First-principles data

According to DD-r2SCAN, Cl on the O site (Cl<sub>O</sub>) in cubic indium oxide (ground-state structure at each charge state q) (remark: not checked against measurements) has a relaxation volume (charge +1, Fermi level at the valence band top) of 11.8 Å³, a relaxation volume (charge +1, Fermi level at the conduction band bottom) of 17.5 Å³, a slope of the formation energy with tensile biaxial strain in the (001) plane (charge +1, Fermi level at the valence band top, minimum over orientations) of -162 meV/%, a slope of the formation energy with tensile biaxial strain in the (001) plane (charge +1, Fermi level at the valence band top, maximum over orientations) of -100 meV/%, a slope of the formation energy with tensile strain under uniaxial stress along [110] (charge +1, Fermi level at the valence band top, minimum over orientations) of -107 meV/% and a slope of the formation energy with tensile strain under uniaxial stress along [110] (charge +1, Fermi level at the valence band top, maximum over orientations) of 7 meV/%.
According to PBEsol, interstitial Na (Na<sub>i</sub>) in zincblende SiGe (F-43m, cubic) (ordered phase of the alloy, lowest-energy point on the hopping path) (remark: not checked against measurements) has a relaxation volume (charge +1, Fermi level at the valence band top) of 16.4 Å³ and a relaxation volume (charge +1, Fermi level at the conduction band bottom) of 13.3 Å³.
According to DD-r2SCAN, Hg on the Ga site (Hg<sub>Ga</sub>) in IGZO (InGaZnO<sub>4</sub>) (P2/m, monoclinic) (chemically ordered cations, lowest-energy relaxed structure in each charge state) (remark: not checked against measurements) has a relaxation volume (charge -1, Fermi level at the valence band top) of 12.4 Å³, a relaxation volume (charge -1, Fermi level at the conduction band bottom) of 8.7 Å³, a slope of the formation energy with tensile biaxial strain in the (001) plane (charge -1, Fermi level at the valence band top) of -164 meV/% and a slope of the formation energy with tensile strain under uniaxial stress along [100] (charge -1, Fermi level at the valence band top) of -23 meV/%.
According to DD-r2SCAN, Na on the In site (Na<sub>In</sub>) in zincblende indium phosphide (ground-state structure at each charge state q) has a relaxation volume (charge -1, Fermi level at the valence band top) of 7.4 Å³, a relaxation volume (charge -1, Fermi level at the conduction band bottom) of -6.7 Å³, a slope of the formation energy with tensile biaxial strain in the (001) plane (charge -1, Fermi level at the valence band top) of -30 meV/%, a slope of the formation energy with tensile strain under uniaxial stress along [110] (charge -1, Fermi level at the valence band top, minimum over orientations) of -26 meV/% and a slope of the formation energy with tensile strain under uniaxial stress along [110] (charge -1, Fermi level at the valence band top, maximum over orientations) of -4 meV/%.
According to PBEsol, interstitial Si (Si<sub>i</sub>) in carbon (C) (Fd-3m, cubic) (ground-state configuration along the migration path) (remark: the same calculation in r2SCAN missed its lab check) has a relaxation volume (charge 0) of 19.0 Å³.
According to r²SCAN, interstitial O (O<sub>i</sub>) in 4H-silicon carbide (ground-state structure at each charge state q) (remark: not checked against measurements) has a relaxation volume (charge -2, Fermi level at the valence band top) of 10.3 Å³, a relaxation volume (charge -2, Fermi level at the conduction band bottom) of 9.5 Å³, a slope of the formation energy with tensile biaxial strain in the (001) plane (charge -2, Fermi level at the valence band top) of -178 meV/% and a slope of the formation energy with tensile strain under uniaxial stress along [100] (charge -2, Fermi level at the valence band top) of -71 meV/%.
At the r²SCAN level, interstitial Ru (Ru<sub>i</sub>) in alpha-alumina (ground-state structure at each charge state q) (remark: not checked against measurements) shows a relaxation volume (charge +2, Fermi level at the valence band top) of 16.0 Å³, a relaxation volume (charge +2, Fermi level at the conduction band bottom) of 31.9 Å³, a slope of the formation energy with tensile biaxial strain in the (001) plane (charge +2, Fermi level at the valence band top) of -151 meV/% and a slope of the formation energy with tensile strain under uniaxial stress along [100] (charge +2, Fermi level at the valence band top) of -53 meV/%.
At the RPBE level, Co on Rh's site next to a vacancy of Rh in Rh (Fm-3m) (in the lowest form on its migration path) (remark: the same calculation in PBEsol missed its lab check) shows a relaxation volume of -6.9 Å³.